{"compound": "ZnMg2P2", "space_group": "P3m1", "method": "DFT (PBEsol)", "lowest ω_opt(Γ) (< 0 if imaginary) [1/cm]": 124.1, "basal-plane (⊥ c) lattice thermal conductivity at T = 300 K [W/(m·K)]": 2.456, "directionally averaged lattice thermal conductivity at 300 K without isotope scattering [W/(m·K)]": 2.147}
{"compound": "Ba2SiGeO6", "space_group": "P21", "method": "evGW@r²SCAN", "calculated band gap E_g [eV]": 7.17}
{"compound": "VTi4ZrN6", "space_group": "R3", "method": "optB86b-vdW", "calculated band gap E_g [eV]": 0.00}
{"compound": "NbTa4VC6", "space_group": "P3m1", "method": "DFT (PBEsol)", "K_0 [GPa]": 334}
{"compound": "Fr5HBr4", "space_group": "I4/m", "method": "PET-MAD-S 1.6 (machine-learned potential)", "K_0 [GPa]": 9}
{"compound": "15R-zinc(II) sulfide", "system": "[1-100] axis strained uniaxially by -1.5%", "method": "PET-OMAD-S (machine-learned potential)", "E_strain [meV atom⁻¹]": 1.315, "uniaxial stress (tension positive) [GPa]": -1.429}
{"compound": "AlGaCdSc", "space_group": "Pmmm", "system": "with the lattice vectors of ScZnGaAl", "method": "hybrid DFT (HSE06)", "calculated band gap E_g [eV]": 0.00}
{"compound": "Zn5MgS3Se3", "space_group": "P3m1", "system": "+2.4% equibiaxial strain in (0001)", "method": "hybrid DFT (HSE06)", "calculated band gap E_g [eV]": 2.74}